DFT results

- bare GaAs(110), reaction H2 → H* + H* (dissociative adsorption), 1.35 nm² cell: r2SCAN+rVV10 length of the new H-As bond in the product 1.56 Å, length of the new H-Ga bond in the product 1.55 Å
- adsorbate reaction SiCH3* + H* ⟶ CH4* + Si* on the (110) surface of tungsten: harmonic transition-state theory on optB88-vdW//rev-vdW-DF2 (remark: the same calculation in rev-vdW-DF2 missed its lab check on barriers; only an estimate, as no saddle converged) log10 of the forward rate constant in s⁻¹ (200 °C, per site at unit coverages) -4.3, log10 of the forward rate constant in s⁻¹ (300 °C, per site at unit coverages) -1.3, log10 of the forward rate constant in s⁻¹ (400 °C, per site at unit coverages) 0.8, log10 of the backward rate constant in s⁻¹ (300 °C, per site at unit coverages) 3.9
- the reaction SiH2I2* → SiH2I* + I* on Si/Ti-terminated Ti5Si3(0001): harmonic transition-state theory on RPBE//rev-vdW-DF2 (remark: the program warned about an electronic state; an adsorbate has partly split; it probably has a faster way to split) log10 of the forward rate constant in s⁻¹ (200 °C) 9.7, log10 of the forward rate constant in s⁻¹ (300 °C) 10.2, log10 of the forward rate constant in s⁻¹ (400 °C) 10.5
- amorphous SiO2 with a surface OH density of 4.1 nm⁻², band of the rock of CH2 bonded to two C (mixed with the rock of CH3 bonded to C; one mode per cell) at the reacting site before the step O-H* + O-Ru(EtCp)* → (O)2Ru* + EtCpH (earlier: Ru(EtCp)(dmpd) binds at O-H and loses dmpd as Hdmpd; dmpd = 2,4-dimethylpentadienyl), in-plane cell area of 1.5 nm²: r2SCAN+rVV10 (remark: not checked against measurements; one small patch, and a learned potential made the glass) infrared intensity (per cell, field normal to the surface) 0.0 km/mol
- bare (110) face of InP, reaction Ga(CH3)3(g) → Ga(CH3)2* + CH3* (dissociative adsorption; Ga(CH3)2 goes to the P atom and CH3 to the In atom) at two top atoms that face each other across a trough (bare In and bare P), in-plane supercell area of 1.47 nm²: r2SCAN+rVV10 Ga-P distance at the transition state (a bond that the reaction forms) 2.45 Å, C-In distance at the transition state (a bond that the reaction forms) 2.36 Å, Ga-C distance at the transition state (a bond that the reaction breaks) 2.24 Å, lower bound on the transition state's imaginary frequency 200 cm-1
- amorphous oxide of Ga and Zn in the atomic ratio 1:5, Zn atom (bonded to 4 O at 1.89 to 2.08 Å), defect-free, melt-quenched sample 6: r2SCAN (remark: such values missed their lab check; a learned potential made the glass) quadrupole coupling C_Q of ⁶⁷Zn -26.5 MHz, field-gradient asymmetry η 0.40
- freestanding HfO2 membrane with (100) faces and 6 cation layers, derived from the polar oIII polymorph (Pca2_1), polar axis ∥ c, uncapped, 1×2 cell, Hf-site Ca doping in the surface cation plane, 1 Ca and 1 O vacancy per 51 Å²: r2SCAN+rVV10 (remark: not checked against measurements; the doped film is only metastable; the k-mesh can miss a band edge) ionisation energy (face near the dopants) 6.78 eV, ionisation energy (far face) 7.67 eV, electron affinity (face near the dopants) 2.57 eV, electron affinity (far face) 3.47 eV, computed band gap (counting any surface states) 4.20 eV
- parallel bilayer of Bi2Se3 in AbCaB AbCaB stacking, registry given bottom first, anions in caps: optB86b-vdW (remark: not checked against measurements) valence band maximum relative to the vacuum above -5.810 eV, conduction band minimum relative to the vacuum above -5.181 eV
- Si3H8* → SiH3SiH2* + SiH3* on Si-terminated NiSi2(111) with 7.8 CO nm⁻² preadsorbed, in-plane cell area 1.15 nm²: optB88-vdW//rev-vdW-DF2 (remark: the same calculation in rev-vdW-DF2 missed its lab check on clean surfaces' barriers; the layer has a lower arrangement that the search missed; counts from the reactant's rearranged layer; the top may be too high, as its layer is in a higher form than the reactant's; the layer is metastable; only an estimate, as no saddle converged) energy of the transition state relative to the gas-phase reactant 0.88 eV, energy of the transition state less that on the clean surface, both relative to the gas 0.57 eV
- RhAl (rhodium aluminide) (Pm-3m), Ir diffusing by the vacancy mechanism, Rh-site substitutional–vacancy pair, vacancy also on the Rh site: PBEsol on r2SCAN geometries (remark: the same calculation in r2SCAN missed its lab check) activation energy of diffusion at a fixed vacancy concentration 4.17 eV
- reaction HCl* → Cl* + H* on Ni-terminated δ-Ni2Si(100) (axes b < a < c) precovered with 3.8 SiCl per nm², in-plane cell area 1.05 nm²: harmonic transition-state theory on RPBE//rev-vdW-DF2 log10 of the forward rate constant in s⁻¹ (200 °C) 10.8, log10 of the forward rate constant in s⁻¹ (300 °C) 11.0, log10 of the forward rate constant in s⁻¹ (400 °C) 11.2, log10 of the backward rate constant in s⁻¹ (300 °C, per site at unit coverages) 6.2
- amorphous Si3N4 (NH2: 4.3 nm⁻², NH: 4.3 nm⁻²), C atom (in a molecule with no bond to the surface; bonded to 3 H and N; one of 4 alike) of intact adsorbed SiMe2(NMe2)2, coverage 0.86 × 10¹⁴ cm⁻²: r2SCAN ΔSCF on r2SCAN+rVV10 geometries (remark: not checked against measurements; one small patch, and a learned potential made the glass; the surface is metastable, as it has a lower form) core-level C 1s binding-energy shift (relative to C bonded to 3 H and N in gaseous SiMe2(NMe2)2) -1.01 eV, initial-state part of the C 1s shift (relative to C bonded to 3 H and N in gaseous SiMe2(NMe2)2) 0.09 eV, final-state (screening) part of the C 1s shift (relative to C bonded to 3 H and N in gaseous SiMe2(NMe2)2) -1.10 eV